First-principles data

compound & symmetry & case & theory & remark & result \\
\hline
the aqueous cleavage of the Si-N bond of Si(NH2)3-N(CH3)2 (a cluster model of SiCN) by F⁻ & - & 3 further explicit waters, etchant at 1 mol/L, associative path & ωB97M-V/SMD//B3LYP-D4 & this method missed its lab check; ωB97M-V's Si-N barriers are far below those from measured etch rates & Gibbs free energy barrier at 25 °C (largest rise from the reactants or any preceding minimum) 70.9 kJ/mol; log10 k (Eyring, per bond, k in s⁻¹, 25 °C, 1 M etchant) 0.4; dilute-limit log k at 25 °C (k = second-order Eyring rate constant per bond in M⁻¹ s⁻¹) 0.4 \\
Ga1 In1 O4 Zn1 & #10 & In vacancy paired with W substituting for In, cation-ordered structure, lowest-energy configuration for each charge state & DFT-HSE06 & the supercell may bias an open shell's anisotropy; not checked against measurements & linear strain dependence of the formation energy under in-plane biaxial tension on (001), defect charge +1, Fermi level pinned at the valence band edge 226 meV/%; rate of change of formation energy with axial tensile strain, stress applied along [100] only, charge +1, electron chemical potential at the valence band maximum 65 meV/% \\
C at the Σ9 (114)[1-10] symmetric tilt grain boundary in fcc Ir & - & one solute atom per 1.25 nm² & DFT-r2SCAN & not checked against measurements; the parted cell's thin grains changed as it relaxed & free-surface segregation energy, ΔE$_{seg}$^FS, relative to interstitial solute in bulk Ir, for the lowest-energy site on either fracture surface (negative = segregation favored) -2.62 eV \\
a-SiO$_{2}$ with OH coverage of 4.1 nm⁻² & - & F atom (bonded to Si of the surface) of reacted F2 (split into F (on Si) and FHO (with OH from the slab, with no bond to the surface)), adsorbate coverage of 0.69 per nm² & HSE06 ΔSCF on r2SCAN+rVV10 geometries & not checked against measurements; one small patch, and a learned potential made the glass; the surface is metastable, as it has a lower form; other products may be lower & chemical shift ΔE$_{b}$ of the fluorine 1s binding energy relative to fluorine bonded to fluorine in F$_{2}$ vapour -4.33 eV \\
single interstitial Cu atom in a-Al$_{2}$SiO$_{5}$ & - & average of the lowest-energy sites of the cells & r2SCAN+rVV10 on r2SCAN geometries & not checked against measurements; a learned potential made the glass & E(+1/+2) - E$_{VBM}$ 0.68 eV; E(-1/+1) - E$_{VBM}$ 3.36 eV \\
dissociation of adsorbed SiF$_{2}$I into adsorbed SiF$_{2}$ and I on Si/Ti-terminated C54 TiSi$_{2}$(131) (a < b < c setting) & - & - & harmonic transition-state theory on rev-vdW-DF2 & this method missed its lab check on barriers & log10 k$_{f}$(200 °C) in s⁻¹ 12.3; log10 k$_{f}$(300 °C) in s⁻¹ 12.4; log10 k$_{f}$(400 °C) in s⁻¹ 12.4; common logarithm of the rate constant of the back reaction in s⁻¹ per site, at 300 °C and unit coverages 8.6 \\
organosilicate glass (SiCOH) with CH3/Si = 1 (Si$_{22}$C$_{22}$O$_{33}$H$_{66}$ model) & - & reaction Si-O + H2 → Si-H + H-O of one molecule with one Si-O bond, one typical bond, r = 1.63 Å, θ(Si–O–Si) = 148°, nearest neighbors of attacked Si: 3 O and 1 C, of leaving O: 2 Si & transition-state theory on r2SCAN+rVV10 & not checked against measurements; the glass is a bond-switching model; no tunnelling or back reaction & decadic logarithm of the kinetic prefactor in s⁻¹ with the zero-point vibrational term at 900 °C 10.6 \\
the gas-phase reaction [ZrH4]2 → 2 ZrH4 & - & - & a collision-limit estimate on PBE0-D3(BJ) & not checked against measurements & log10 of the upper limit to the high-pressure-limit rate constant (s⁻¹) at 200 °C -5.1; log10 of the upper limit to the high-pressure-limit rate constant (s⁻¹) at 300 °C -1.4; log10 of the upper limit to the high-pressure-limit rate constant (s⁻¹) at 400 °C 1.2 \\
OH⁻ attack on Si(SiH$_{3}$)$_{2}$(OH)-H (a cluster representing silicon) with Si–H cleavage in water & - & associative pathway, 3 additional explicit waters, etchant concentration 1 mol/L & r2SCAN-D4/SMD//B3LYP-D4 & this method missed its lab check; the change with temperature is unreliable & log10 k (Eyring, per bond, k in s⁻¹, 80 °C, 1 M etchant) 4.3 \\
F-atom loss on electron ionization of gaseous WOF$_{4}$(AsH$_{3}$) (products: WOF$_{3}$(AsH$_{3}$)⁺ + F + 2 e⁻) & - & - & PBE0-D3(BJ)//ωB97X-D3(BJ) & not checked against measurements & thermochemical threshold at 0 K 12.49 eV \\
polar Pca2₁ phase of HfO$_{2}$ with 12.5 cat.% Y and compensating vacancies on 3.12% of O sites & - & at zero stress, single quasirandom Hf$_{28}$Y$_{4}$O$_{62}$ supercell without domain walls, tensor axes: 1 long axis, 3 along P (P = 0 in fluorite) & DFT-PBEsol & not checked against measurements & C11 328 GPa; C22 371 GPa; C33 375 GPa; C23 130 GPa; C13 112 GPa; C12 143 GPa \\
free-standing single layer of 1T-SnS$_{2}$ with one adsorbed bismuth atom & - & - & dielectric-dependent range-separated hybrid r2SCAN & such values missed their lab check & E(+1/+2) - E$_{VBM}$ 1.11 eV; E$_{CBM}$ - E(+1/+2) 2.47 eV; ε(+2/+1) − E$_{vac}$ -6.91 eV \\
the reaction TiI4* + Al* → TiI3* + AlI* on Al-terminated Al3Ti(110) & - & - & harmonic transition-state theory on optB88-vdW//rev-vdW-DF2 & the same calculation in rev-vdW-DF2 missed its lab check on barriers & lg(k$_{f}$/s⁻¹) at 200 °C, site-normalised, unit coverages 9.9; lg(k$_{f}$/s⁻¹) at 300 °C, site-normalised, unit coverages 10.4; lg(k$_{f}$/s⁻¹) at 400 °C, site-normalised, unit coverages 10.8; common logarithm of the rate constant of the back reaction in s⁻¹ per site, at 300 °C and unit coverages 7.9 \\
gas-phase dissociative ionization e⁻ + Hmmp → CH3OCHC(CH3)2OH⁺ + H + 2 e⁻ & - & parent molecule: 1-methoxy-2-methyl-2-propanol & r2SCAN-D4//ωB97X-D3(BJ) & - & thermochemical threshold at 0 K 10.28 eV \\
gas-phase ion-pair formation e⁻ + Hf(MeCp)(NMe2)3 → Hf(NMe2)3⁺ + MeCp⁻ + e⁻ & - & - & B2GP-PLYP-D3(BJ)//ωB97X-D3(BJ) & not checked against measurements & thermochemical threshold at 0 K 7.99 eV \\
CuAu-I ordered InGaAs$_{2}$ & #115 & Tc substituting for Ga, total spin moment of 1 μB in the +1 charge state and 0 μB in the 0 charge state & DD-r2SCAN & - & ΔQ in the one-dimensional configuration coordinate diagram (+1/0) 1.14 amu^½ Å; largest single-atom relaxation between charge states +1 and 0 0.03 angstrom \\